Calculated properties

At the HSEsol level, Y2Cu2Te (P-6m2) shows a calculated bandgap of 0.00 eV. At the PET-OMAD-S (machine-learned potential) level, tetragonal NiPdAuZn3 (I4/mmm, #139) (+0.75% isotropic strain within the (110) plane) shows a ΔE vs. the undeformed cell of 0.895 meV per atom and a mean in-plane stress (negative in compression) of 1.473 GPa. At the DFT (r2SCAN) level, orthorhombic Ti2NbN3 (Immm, #71) (-2% isotropic strain within the (010) plane) shows a unit-cell edge length a of 2.971 Å, a cell length b of 4.336 Å, a c of 8.968 Å, a crystallographic density Dx of 6.630 g/cm3, an average distance from each atom to its closest neighbor of 2.087 Å and a shortest N nearest-neighbour distance of 2.066 Å. At the DFT-PBEsol level, cubic Sr2RuAlS6 (Fm-3m, #225) shows a calculated bandgap of 0.00 eV. According to BEEF-vdW, Sr2ZrIrO6 (C2/m) (remark: doubtful: it includes the strain energy of another functional's geometry) has a heat of formation of -2.53 eV/atom. According to DFT (r2SCAN), tetragonal Nb4MoGe3 (I4/mcm, #140) has an elastic modulus C33 of 353.9 GPa, an elastic modulus C44 of 88.70 GPa, a Poisson's ratio (Hill) of 0.275, a longitudinal wave velocity of the polycrystalline aggregate of 6.255 km s⁻¹, a transverse wave speed cT in a polycrystalline solid of 3.485 km s⁻¹ and a Debye temperature derived from elastic moduli of 455.7 K. According to PET-OMat-S (machine-learned potential), rhombohedral YRhH6 (R-3m, #166) (remark: without LO-TO splitting) has a maximum zone-center phonon frequency (no LO-TO splitting) of 2015 cm^-1. According to OFR2, orthorhombic Ca2ScBiSn2O9 (Cmmm, #65) has a calculated Eg (direct) of 2.656 eV. According to PET-MAD-S 1.6 (machine-learned potential), MgSbF5 (Immm) has an incompressibility of 35 GPa. According to LAK, Ce2HfO6 (P-3m1) has a hole effective mass (harmonic mean over directions) of 1.970 mₑ. At the DFT (r2SCAN) level, trigonal Cr2BiTe6 (P-31m, #162) (magnetic ordering: ferromagnetic) (remark: doubtful: it includes the strain energy of another functional's geometry) shows a heat of formation of -0.24 eV/atom. At the DFT (r2SCAN) level, rhombohedral Mo2ZnC (R-3m, #166) shows a unit-cell edge length a of 3.028 Å, a c of 20.08 Å, a crystallographic density Dx of 8.414 g/cm3 and an average distance from each atom to its closest neighbor of 2.273 Å. At the DFT (LDA) level, cubic C4H12Br4FeP (F-43m, #216) (+2% isotropic strain within the (001) plane) shows a largest on-site spin moment of 3.573 Bohr magnetons. At the DFT (r2SCAN) level, orthorhombic HfTi2Pt4Sb4 (Ama2, #40) shows an energy relative to the ordered I-42m structure of -2.151 meV per atom. At the BEEF-vdW level, rhombohedral CoCr2SnO6 (R3, #146) shows a total magnetic moment per atom of 0.30 μB/atom. At the DFT (r2SCAN) level, Al6GaP4As3 (R3m) (+1.6% biaxial strain in the (0001) plane, other dimensions held) shows a hole effective mass (harmonic mean over directions) of 0.313 mₑ, a ΔE vs. the undeformed cell of 6.910 meV per atom and a mean in-plane stress (negative in compression) of 3.149 GPa.